Calculated properties

BaCaCdP$_2$ [Cmc2$_1$] / PET-MAD-S 1.6 (machine-learned potential) / incompressibility: 47 GPa
ZrPd$_5$ [Cmmm] / MACE-MPA-0 (machine-learned potential) / incompressibility: 158 GPa
ZnAl6SiN8 [P-42m] / PET-MAD-S 1.6 (machine-learned potential) / incompressibility: 195 GPa
Pb$_3$GeO$_8$ [R$\bar{3}$] / GGA-PBEsol / incompressibility: 168 GPa
SnS2 [Fd-3m] / r²SCAN / incompressibility: 45 GPa [measured: SnS2 (berndtite, P-3m1): bulk modulus = 29 GPa (single crystal, linear P-V fit to 5 GPa, static compression)]
CdY$_3$N [Pmmm] / PET-OMat-S (machine-learned potential) / incompressibility: 61 GPa
MgCdZn3S5 [R3m] / PET-OMat-S+D3(BJ) (machine-learned potential) / incompressibility: 68 GPa
Fe$_3$Ni$_3$Zn$_2$C$_2$ [Fmmm] / GGA-PBEsol / incompressibility: 223 GPa
ZnTiN$_2$ [I$\bar{4}$2d] / GGA-PBEsol / incompressibility: 172 GPa
ZrTiCu$_4$In$_2$ [P4/mmm] / PET-OMat-S (machine-learned potential) / incompressibility: 114 GPa
Ti$_2$WSi$_2$ [P4/mbm] / HSE / incompressibility: 200 GPa
Cu$_2$GeS$_3$ [P31m] / GGA-PBEsol / incompressibility: 80 GPa
La2CuAuZn4Ge2 [Amm2] / GGA-PBEsol / incompressibility: 92 GPa
BaSrHf3O8 [Cm] / GGA-PBEsol / incompressibility: 113 GPa
In$_2$PbI$_6$ [R3] / GGA-PBEsol / incompressibility: 12 GPa
BaSrGe$_4$As$_4$ [P2/m] / rVV10 / incompressibility: 41 GPa
HfTa$_3$Nb$_4$ [P4/mmm] / GGA-PBEsol / incompressibility: 177 GPa
Al$_2$Se$_5$ [I4/m] / r²SCAN / incompressibility: 24 GPa
HfNbInC [P$\bar{3}$m1] / SevenNet-l3i5 (machine-learned potential) / incompressibility: 131 GPa
Cs2TlGaSe6 [Cm] / GGA-PBEsol / incompressibility: 16 GPa
Sn$_2$Cd$_2$SeTe$_3$ [Pm] / GGA-PBEsol / incompressibility: 35 GPa
Mg$_2$ScPd$_3$ [P4/mmm] / PET-OMAD-S (machine-learned potential) / incompressibility: 99 GPa
Fr2CdTe2 [Ibam] / GGA-PBEsol / incompressibility: 15 GPa
ScInW$_2$N$_6$ [Pm] / r²SCAN / incompressibility: 118 GPa
MgNbZnNi [F-43m] / GGA-PBEsol / incompressibility: 135 GPa
Ti$_6$GaSb [Pm$\bar{3}$] / GGA-PBEsol / incompressibility: 127 GPa
In$_2$Ga$_2$AlP$_5$ [Imm2] / PET-OMAD-S+D3(BJ) (machine-learned potential) / incompressibility: 78 GPa
Ba2HfS2Te2 [I4/mmm] / GGA-PBEsol / incompressibility: 51 GPa
RbNaAg$_2$Se$_2$ [P$\bar{3}$m1] / PET-MAD-S 1.6 (machine-learned potential) / incompressibility: 30 GPa
NiZnSi [P4$_2$/mmc] / GGA-PBEsol / incompressibility: 140 GPa
Ca2PdZnP2 [P-6m2] / GGA-PBEsol / incompressibility: 68 GPa
Cr4PdGaS8 [F-43m] / GGA-PBEsol / incompressibility: 104 GPa